First-principles data

| formula | system | theory | remark | change in the mean binding-energy difference O 1s less In 3d (relative to crystalline In2O3) [eV] | change in the mean binding-energy difference O 1s less Ga 2p (relative to crystalline β-Ga2O3) [eV] | change in the mean binding-energy difference O 1s less Zn 2p (relative to crystalline ZnO) [eV] |
|---|---|---|---|---|---|---|
| amorphous In-Ga-Zn-O (In:Ga:Zn = 1:3:6) | defect-free, quenched sample 6 | LAK ΔSCF on r²SCAN geometries | such values missed their lab check; a learned potential made the glass | 0.11 | -0.17 | -0.24 |